Computed values

When the initial uptake of MoO2Br2 with no inhibitor on clean Mo(110) compared with amorphous HfO2 with an OH density of 6.7 nm⁻² (P_prec = 10 Pa) is calculated with transition-state theory on rev-vdW-DF2//r2SCAN+rVV10 (no better than guessing on published processes) (remark: this method missed its lab check on sticking probabilities; first steps on ideal surfaces, not a film's selectivity; one patch of a glass that a learned potential made; this approach missed its lab check on selectivity; uptake on Mo(110) may be too high), the log10 of the uptake rate on Mo(110) over that on HfO2 (250 °C) is 0.0 and the log10 of the uptake rate on Mo(110) over that on HfO2 (400 °C) is 0.4.